Simulation summary

r2SCAN gives La3AtO7 (Cmcm) a DOS effective mass md* of the conduction band of 4.3 mₑ, an effective conduction band density of states (300 K) of 2.2e+20 cm⁻³, a ΔE to next CB of 0.39 eV, a hole mass of 1.7 mₑ, a density-of-states mass md* for holes of 1.6 mₑ and an effective density of states in the valence band at 300 K of 5.3e+19 cm⁻³.
r2SCAN predicts that ScTiAs2 (R-3m) has a net spin moment of 0.10 μB/atom.
HSE06 gives MgV2Br6 (C2/m) a calculated direct band gap of 4.11 eV.
r2SCAN predicts that Sr2MgNi3Sn4 (P-4m2) has an ε2^inter(0.5 eV) of 57, an ε2^inter(0.75 eV) of 32, an ε2^inter(1 eV) of 24, an ε2^inter(1.25 eV) of 19, an ε2^inter(1.5 eV) of 15 and an ε2^inter(2 eV) of 9.7.
r2SCAN gives LaRhP (P6_3/mmc) a heat of formation of -1.38 eV atom⁻¹.
r2SCAN+U gives ZnMnAs2O7 (P2_1/c) a C44 of 55.7 GPa, a C55 of 39.5 GPa, a C66 of 37.5 GPa, a C15 of -0.3 GPa, a C25 of -13.1 GPa and a C35 of -14.1 GPa.
r2SCAN predicts that YMg2Au4Al (R-3m) has an electric field gradient Vzz at Al of 0.21 ×10²¹ V/m², an Al-site field-gradient asymmetry parameter of 0.00, an Al NQCC (absolute value) of 0.736 MHz and a highest Al NQR frequency of 0.221 MHz.
r2SCAN predicts that Zr2GeSi (P21/m) has an ε′(633 nm) of 2.8 and an absorptive part ε2 of the complex permittivity for 633 nm light of 18.
r2SCAN gives BaPdAsO6 (P312) a Pd local moment of 0.23 Bohr magnetons and an O local moment of 0.11 Bohr magnetons.
r2SCAN predicts that Mn2Pd8Al (C2/m) has an elastic shear modulus of 53.1 GPa, a Young's modulus of elasticity of 144 GPa, a transverse contraction ratio of 0.35, a crystal density of 10.1 g cm⁻³, a bulk modulus −V(∂P/∂V) of 164 GPa and an elastic anisotropy (universal index) of 1.5.
r2SCAN gives LaPtAl4Ge2 (R-3m) an ε2^inter(0.5 eV) of 20, an ε2^inter(0.75 eV) of 21, an ε2^inter(1 eV) of 17, an ε2^inter(1.25 eV) of 15, an ε2^inter(1.5 eV) of 14 and an ε2^inter(2 eV) of 24.
r2SCAN predicts that Y2Ni2Pd (Immm) has an unscreened Drude plasma energy of 3.92 eV, a lowest bare plasma energy over all polarisations of 3.40 eV, a lowest plasmon energy of 7.00 eV, a solar absorptivity of the opaque material of 42 %, a light transmittance τv of a 10 nm layer of 23 % and a width of the photon-energy range with hyperbolic dispersion of 0.00 eV.